Simulation summary

| formula | symmetry | functional | enthalpy of formation [eV per atom] |
|---|---|---|---|
| YPt2B2C | I4/mmm | r²SCAN-L | -0.64 |